Task: estimate the r²SCAN+rVV10 result for trigonal NaPbLaIr₆B₇N₇Te₁₂ (P3, no. 143).
Answer: bulk modulus K 56 GPa

Q: What does r2SCAN give for Ba9As2Se6 (Cmcm)?
A: The shear modulus μ is 13 GPa and the elastic modulus is 34 GPa.

Q: What does r²SCAN+rVV10 give for the (10-1) surface plane of monoclinic K₃NaSn₂S₆ (C2/m, no. 12)?
A: The surface energy per unit area is 0.3 J m⁻².

Q: What does the study of a defect (r²SCAN, against HSE06's band edges) give for the Hᵢ defect in monoclinic Ga₃AlO₆ (Cm, no. 8)?
A: The E_form (mid-gap Fermi level, growth conditions favoring the defect) is 0.28 eV.

Task: estimate the r2SCAN result for the (10-14) surface plane of rhombohedral K₇NaSn₈O₁₂ (R32, no. 155).
Answer: ionization potential 2.9 eV

Q: What does HSE06 give for tetragonal Tl₂Mg₅Te₈ (I-4m2, no. 119)?
A: The calculated energy band gap is 0.8 eV.

Task: estimate the HSE06 result for orthorhombic BiO(NO₃) (Pcca, no. 54).
Answer: calculated energy band gap 4.1 eV

Task: estimate the r²SCAN+rVV10 result for monoclinic Cs₂ThCl₄F₂ (C2/m, no. 12).
Answer: E_f -3.0 eV atom⁻¹

Task: estimate the r²SCAN+U result for cubic Sr₃V₂Si₃O₁₂ (Ia-3d, no. 230).
Answer: crystallographic density Dx 4.49 g/cm^3 and formation energy ΔEcp relative to the most competing phases 28 meV per atom

Q: What does r²SCAN+U+rVV10 give for Fe2O(NO3)4 (C2)?
A: The mean atomic volume is 12 Å³ per atom.

Q: What does r2SCAN give for tetragonal MnCo (P4/mmm, no. 123)?
A: The magnetic moment is 0.1 μB per atom.

Q: What does r²SCAN+U give for triclinic SrZnMn(PO₄)₂ (P-1, no. 2)?
A: The bulk modulus K is 84 GPa.